Calculations on V_O near the a-SiO2/a-InGaZnO4 interface, model 2 (3.2 Å into the amorphous InGaZnO4 from interface 1, at a site bonded to 2 Ga + 1 Zn) with HSE06 (remark: one site in one model; a metastable level; the glass itself may hold the carrier; a nearby site is lower; a lower state of another sort isn't counted; not converged with the cell's size; a lower structure may be missing; this method missed its lab check; includes rebonding) yield an ε_vert(+1→+2) − E_VBM(a-InGaZnO4) of 0.92 eV, an ionic relaxation energy in charge state +2 after a vertical transition from charge state +1 of 1.55 eV and a configuration coordinate displacement ΔQ for the +2/+1 transition of 27.9 amu^½ Å.

With HSE06, we obtain for near-interface oxygen vacancy in a-HfO2/a-InGaZnO4 (5.2 Å into the amorphous InGaZnO4 from interface 2, at a site bonded to 1 Ga + 2 In) (remark: one site in one model; one charge is only metastable; the glass itself may hold the carrier; includes a wider rearrangement of the stack; not converged with the cell's size; a lower structure may be missing; this method missed its lab check; includes rebonding) an ε_vert(+1→+2) − E_VBM(a-InGaZnO4) of 1.50 eV, an ionic relaxation energy in charge state +2 after a vertical transition from charge state +1 of 2.07 eV and a configuration coordinate displacement ΔQ for the +2/+1 transition of 15.6 amu^½ Å.

Calculations on an O vacancy near the interface of amorphous Al2O3 on amorphous InGaZnO4 (5.1 Å into the amorphous Al2O3 from interface 1, at a site bonded to 4 Al) with HSE06 (remark: one site in one model; one charge is only metastable; a nearby site is lower; a lower state of another sort isn't counted; a lower structure may be missing; this method missed its lab check; includes rebonding) yield an ε_vert(+1→+2) − E_VBM(a-InGaZnO4) of 1.21 eV, an ionic relaxation energy in charge state +2 after a vertical transition from charge state +1 of 2.39 eV and a configuration coordinate displacement ΔQ for the +2/+1 transition of 7.1 amu^½ Å.